Within r²SCAN+rVV10, an adsorbed rhenium cluster of 6 atoms on clean MgO(100) (unreacted with the surface) (remark: this method missed its lab check) is found to have an energy of the heaped or upright form less the flat-lying form of -2.92 eV.
Within rev-vdW-DF2, a 3-atom Fe nanocluster on the clean (10-10) face of wurtzite-type ZnO (unreacted with the surface) (remark: the same calculation in r2SCAN+rVV10 missed its lab check; rests on an intact structure that is metastable against reacting with the surface) is found to have an energy of the heaped or upright form less the flat-lying form of 0.90 eV.
monolayer MoSe2 with an adsorbed In_3 cluster (unreacted with the surface) was studied in r²SCAN+rVV10 (remark: this method missed its lab check), where its energy of the heaped or upright form less the flat-lying form equals 0.40 eV.
Within HSE06+D3(BJ)//r²SCAN+rVV10, a 2-atom rhodium cluster adsorbed on the α-cristobalite SiO2(101) surface bearing 2.4 trimethylsiloxy and 2.4 OH groups per nm² (unreacted with the surface) (remark: the same calculation in r2SCAN+rVV10 missed its lab check; may include a change of the surface itself; an atom lies within the surface; the two forms lie at unlike depths, so it's no preference of shape; rests on an intact structure that is metastable against reacting with the surface) is found to have an energy of the heaped or upright form less the flat-lying form of 0.88 eV.
Mg_3/m-HfO2(-111) with 2.3 terminal OH/nm² and 2.3 bridging OH/nm² (unreacted with the surface) was studied in GGA-PBEsol (remark: the same calculation in r2SCAN+rVV10 missed its lab check), where its energy of the heaped or upright form less the flat-lying form equals 0.65 eV.
a Nb cluster with 4 atoms on θ-TaN(0001), the next N sites being fully occupied by NH (unreacted with the surface) was studied in GGA-PBEsol (remark: the same calculation in r2SCAN+rVV10 missed its lab check; a larger cell may hold a lower, longer shape; rests on an intact structure that is metastable against reacting with the surface; an idealized termination), where its energy of the heaped or upright form less the flat-lying form equals -3.48 eV.
Within HSE06+D3(BJ)//r²SCAN+rVV10, a supported Sn_6 cluster on 1L SnS2 (1T polytype) (unreacted with the surface) (remark: the same calculation in r2SCAN+rVV10 missed its lab check) is found to have an energy of the heaped or upright form less the flat-lying form of 0.54 eV.
Re_3/TiO2(110) (rutile, clean surface) (unreacted with the surface) was studied in GGA-PBEsol (remark: the same calculation in r2SCAN+rVV10 missed its lab check; depends on the slab's thickness; the flat form isn't level), where its energy of the heaped or upright form less the flat-lying form equals -0.44 eV.